DFT results

Compound  Space group  System  Theory  Remark  ω_max(Γ) [1/cm]
MgBe2SeS2  #9  uniaxial strain ∥ [001]: +2.4%  DFT (PBEsol)  without LO-TO splitting  556